Within PBEsol, V7Co6 in R-3m is found to have a density of electronic states g(E) within roughly 0.4 eV on either side of the Fermi level of 1.189 states/eV per atom, a polycrystalline shear modulus in the Voigt-Reuss-Hill approximation of 128.6 GPa, a Young's modulus (Voigt–Reuss–Hill average) of 328.8 GPa, a C$_{11}$ of 454.0 GPa, a C$_{12}$ of 133.4 GPa and a C$_{13}$ of 160.9 GPa.
TiAl$_{7}$ in P2/m, no. 10 was studied in HISS, where its density of electronic states g(E) within roughly 0.4 eV on either side of the Fermi level equals 0.354 states/eV per atom.
Aluminum incorporated on the germanium sublattice in YZrGe in I4/mmm, no. 139 (1 in every 10 substituted) was studied in r2SCAN+D3(BJ)+SOC, where its density of electronic states g(E) within roughly 0.4 eV on either side of the Fermi level equals 0.969 states/eV per atom.
Fe substituting for Cr (site 3 of 3) in Cr5MnRh6 in Cmmm (1 in 15) was studied in PBEsol (remark: not the ground state; doubtful), where its density of electronic states g(E) within roughly 0.4 eV on either side of the Fermi level equals 1.054 states/eV per atom, its spin polarization P close to the Fermi level equals -9.78 %, its total spin moment per cell equals 2.675 Bohr magnetons and its maximum site-projected spin moment equals 2.731 Bohr magnetons.
VIn$_{15}$ in Fmm2, no. 42 (middle impurity pair) was studied in r²SCAN, where its density of electronic states g(E) within roughly 0.4 eV on either side of the Fermi level equals 0.473 states/eV per atom, its spin polarization P close to the Fermi level equals 9.48 %, its total spin moment per cell equals 6.089 Bohr magnetons and its maximum site-projected spin moment equals 2.978 Bohr magnetons.
Iron incorporated on the cobalt sublattice (10-fold site) in Co$_{2}$Ni$_{2}$GeSi$_{3}$ in Pm, no. 6 (1 in every 8 substituted) was studied in PBEsol, where its density of electronic states g(E) within roughly 0.4 eV on either side of the Fermi level equals 0.381 states/eV per atom, its spin polarization P close to the Fermi level equals -4.07 %, its total spin moment per cell equals 0.751 Bohr magnetons and its maximum site-projected spin moment equals 0.540 Bohr magnetons.
Sc5Cu2 in C2/c was studied in r²SCAN, where its density of electronic states g(E) within roughly 0.4 eV on either side of the Fermi level equals 0.911 states/eV per atom.
Within PBEsol, hcp magnesium in P6$_{3}$/mmc, no. 194 is found to have a density of electronic states g(E) within roughly 0.4 eV on either side of the Fermi level of 0.397 states/eV per atom.
Within HSE06, magnesium incorporated on the silver sublattice (site 2 of 3) in Ag$_{5}$Cu$_{4}$ in C2/m, no. 12 (1 in every 20 substituted) is found to have a density of electronic states g(E) within roughly 0.4 eV on either side of the Fermi level of 0.240 states/eV per atom.
Within PBEsol, a neutral Ag interstitial in Ag11CuSn3Sb in Pmm2 (32-atom cell) is found to have a density of electronic states g(E) within roughly 0.4 eV on either side of the Fermi level of 0.252 states/eV per atom.
Within HISS, Mn$_{5}$FeCo$_{6}$ in Cmmm, no. 65 is found to have a density of electronic states g(E) within roughly 0.4 eV on either side of the Fermi level of 0.448 states/eV per atom, a spin polarization P close to the Fermi level of -59.53 % and a maximum site-projected spin moment of 3.758 Bohr magnetons.
half-Heusler DyPtSb was studied in HSE06, where its density of electronic states g(E) within roughly 0.4 eV on either side of the Fermi level equals 1.313 states/eV per atom, its spin polarization P close to the Fermi level equals -99.28 % and its maximum site-projected spin moment equals 5.015 Bohr magnetons.